Task: estimate the HSE06 result for Y4Cd2MgZnAs4O4 (I-42m).
Answer: formation energy from the elements -1.9 eV atom⁻¹

Q: What does r2SCAN+rVV10 give for Fe$_5$CoAl$_6$ (Cmmm, #65) (remark: doubtful: it includes the strain energy of another functional's geometry)?
A: The formation energy from the elements is -0.2 eV atom⁻¹.

Task: estimate the SevenNet-0 (machine-learned potential) result for Zr4AsSeS4 (Cm).
Answer: formation energy from the elements -1.4 eV atom⁻¹

Q: What does SevenNet-l3i5+D3(BJ) (machine-learned potential) give for La$_2$PbI$_2$ (P$\bar{3}$m1, #164)?
A: The formation energy from the elements is -1.3 eV atom⁻¹.

Task: estimate the LDA result for Zn$_2$CuAl$_2$Te$_6$ (P1, #1) (remark: doubtful: it includes the strain energy of another functional's geometry).
Answer: formation energy from the elements -0.2 eV atom⁻¹

Task: estimate the optB86b-vdW result for TaV2Ir3Rh3Co3 (P-1) (remark: doubtful: it includes the strain energy of another functional's geometry).
Answer: formation energy from the elements -0.4 eV atom⁻¹

Q: What does PBEsol give for In$_7$GaAl$_2$P$_8$Sb$_2$ (Pm, #6)?
A: The formation energy from the elements is -0.2 eV atom⁻¹.

Task: estimate the r2SCAN result for InAl$_5$As$_6$ (C2, #5).
Answer: formation energy from the elements -0.6 eV atom⁻¹

Q: What does LDA give for ZrFeRhGa (F$\bar{4}$3m, #216) (remark: doubtful: it includes the strain energy of another functional's geometry)?
A: The formation energy from the elements is -0.6 eV atom⁻¹.

Task: estimate the PET-OMat-S (machine-learned potential) result for Ta$_3$NbCr$_3$ (P$\bar{6}$m2, #187).
Answer: formation energy from the elements 0.0 eV atom⁻¹

Q: What does r2SCAN give for Sr3MgCd3La (I4/mmm)?
A: The formation energy from the elements is -0.3 eV atom⁻¹.

Q: What does PBEsol give for LaCo4B4 (P42/n)?
A: The formation energy from the elements is -0.5 eV atom⁻¹.

Task: estimate the HSE06 result for HgZn$_3$Se$_4$ (Cm, #8) (remark: doubtful: it includes the strain energy of another functional's geometry).
Answer: formation energy from the elements -0.7 eV atom⁻¹

Task: estimate the HSE06 result for Ta2Pd4Au3 (C2/m) (remark: doubtful: it includes the strain energy of another functional's geometry).
Answer: formation energy from the elements -0.4 eV atom⁻¹

Q: What does LDA give for PbCd$_2$SeTe$_2$ (Cm, #8) (remark: doubtful: it includes the strain energy of another functional's geometry)?
A: The formation energy from the elements is -0.3 eV atom⁻¹.

Task: estimate the r2SCAN result for Ba$_4$SrCa$_3$Te$_8$ (R$\bar{3}$m, #166).
Answer: formation energy from the elements -2.0 eV atom⁻¹

Task: estimate the HSE06 result for Co$_3$Cu$_4$Ni (Pm, #6) (remark: doubtful: it includes the strain energy of another functional's geometry).
Answer: formation energy from the elements 0.1 eV atom⁻¹

Task: estimate the LDA result for Na$_2$NiSe$_2$ (Cmc2$_1$, #36).
Answer: formation energy from the elements -0.7 eV atom⁻¹

Q: What does PET-MAD-S 1.6 (machine-learned potential) give for W$_2$SeTe$_3$ (Pmc2$_1$, #26) (remark: doubtful: it includes the strain energy of another functional's geometry)?
A: The formation energy from the elements is -0.2 eV atom⁻¹.

Q: What does PBEsol give for VMnFeCo (F-43m) (remark: doubtful)?
A: The formation energy from the elements is -0.1 eV atom⁻¹.

Task: estimate the r2SCAN result for Ge$_3$Si$_3$C$_2$ (Pm, #6).
Answer: formation energy from the elements 0.5 eV atom⁻¹

Task: estimate the r2SCAN result for ZrMo$_2$B$_4$ (Immm, #71).
Answer: formation energy from the elements -0.7 eV atom⁻¹

Q: What does r2SCAN+D3(BJ)-ATM give for Mo3CAs (Cmcm)?
A: The formation energy from the elements is -0.1 eV atom⁻¹.

Task: estimate the PET-OMat-S (machine-learned potential) result for ZrTi2Fe2Cu (I4mm).
Answer: formation energy from the elements -0.2 eV atom⁻¹